DFT results

[r2SCAN+U and HSE06] VSiO(PO4)2 (space group #130): highest polar longitudinal frequency = 1335 cm-1
[r2SCAN+U and HSE06] potassium hypochromate (space group #42): highest polar longitudinal frequency = 866 cm-1
[r2SCAN and r2SCAN+rVV10] chalcopyrite MgSnAs2: highest polar longitudinal frequency = 309 cm-1
[r2SCAN] HgAu2F8 (space group #124): highest polar longitudinal frequency = 625 cm-1
[r2SCAN] LaAl(PO4)2 (space group #147): highest polar longitudinal frequency = 1192 cm-1
[r2SCAN and r2SCAN+rVV10] selenium disulfide (space group #5): highest polar longitudinal frequency = 438 cm-1
[r2SCAN] Mg6SiO8 (space group #225): highest polar longitudinal frequency = 806 cm-1
[r2SCAN] Ba2InGaO5 (space group #74): highest polar longitudinal frequency = 796 cm-1